Computed values

corundum (Al₂O₃), Fe interstitial (Feᵢ), charge -1, spin 1/2, about C1 symmetry, nucleus: Al with 6 O at 1.73 to 2.02 Å, 4.49 Å from the atom with the most spin / DFT-HSE06 (remark: this charge is never the stable one; the isotropic part lacks core polarization) / principal ²⁷Al hyperfine coupling of smallest magnitude -18.3 MHz / intermediate-magnitude principal component of A(²⁷Al) -18.4 MHz / aluminum-27 A-tensor principal value with the largest magnitude -20.1 MHz
wurtzite AlN (P63mc), N on Al's site, charge -3, spin 1/2, about C1 symmetry, nucleus: Al with 4 N at 1.83 to 1.90 Å, 3.64 Å from the atom with the most spin / DFT-HSE06 (remark: the isotropic part lacks core polarization) / principal ²⁷Al hyperfine coupling of smallest magnitude 4.23 MHz / intermediate-magnitude principal component of A(²⁷Al) 4.67 MHz / aluminum-27 A-tensor principal value with the largest magnitude 5.86 MHz